{"formula": "bare amorphous InGaZnO4 substrate", "case": "surface In atom (bonded to 4 O, and to F of the adsorbate; 1.0 Å below the adsorbate-free surface's top heavy atom) beside intact adsorbed XeF2, coverage 0.86 per nm²", "xc": "PBEsol ΔSCF on r²SCAN+rVV10 geometries", "remark": "its lab check passed, but had no case like this; one small patch, and a learned potential made the glass; its calibration, in a metal, may not carry over; at best metastable, as a reacted form is lower", "In 3d5/2 core ionization energy (relative to the vacuum level of the surface with no adsorbate, calibrated using one experimental peak) [eV]": 450.02}
{"formula": "clean (110) surface of InP", "case": "surface In atom (bonded to 3 P, and to F of the adsorbate; 0.3 Å below the adsorbate-free surface's top heavy atom) beside reacted F2 (split into F (on P) and F (on In)), coverage 0.68 per nm²", "xc": "HSE06 ΔSCF on r²SCAN+rVV10 geometries", "remark": "its lab check passed, but had no case like this; its calibration, in a metal, may not carry over; other products may be lower", "In 3d5/2 core ionization energy (relative to the vacuum level of the surface with no adsorbate, calibrated using one experimental peak) [eV]": 449.00}